We ran r2SCAN on InCuAg2Se4 in I-42m and found that its highest NQR line (In) is 31.8 MHz, its field gradient Vzz (Se) is -13.9 ×10²¹ V/m² and its field gradient's asymmetry (Se) is 0.76.
We ran r2SCAN on TiPaLi2Se4 in P2/m and found that its field gradient Vzz (Ti) is -4.27 ×10²¹ V/m², its field gradient's asymmetry (Ti) is 0.04, its quadrupole coupling size (Ti) is 25.5 MHz and its highest NQR line (Ti) is 5.47 MHz.
We ran r²SCAN with spin–orbit coupling on CuMnNb6 in I4/mmm and found that its magnetic anisotropy constant is 0.20 MJ/m³ and its magnetic anisotropy energy is 0.17 meV per magnetic atom.
We ran r²SCAN shifted to the HSE06 gap on Mg2CaSbN in P4/mmm and found that its refractive index at long wavelengths is 3.44, its electronic permittivity is 11.9, its refractive index at 589 nm is 3.37, its birefringence at long wavelengths is 0.102, its birefringence at 589 nm is 0.317 and its onset of direct absorption at 1 per μm is 0.70 eV.
We ran r2SCAN on PdSmKO3 in C2/m and found that its elastic constant (C11) is 230 GPa, its elastic constant (C12) is 69.5 GPa, its elastic constant (C13) is 39.9 GPa, its elastic constant (C22) is 278 GPa, its elastic constant (C23) is 35.3 GPa and its elastic constant (C33) is 87.5 GPa.
We ran r²SCAN with spin–orbit coupling on SnMg2Br6 in P-31m and found that its valence spin splitting is 0.00 meV, its valence spin splitting coefficient α is 0.00 eV Å, its conduction spin splitting is 0.00 meV and its conduction spin splitting coefficient α is 0.00 eV Å.
When Ce3NaRb4Se8 in R-3m is calculated with r²SCAN+rVV10, the site moments (Ce) is 0.42 μB.
We ran HSE06 on PuAuKSe3 in Cmcm and found that its calculated band gap is 0.51 eV.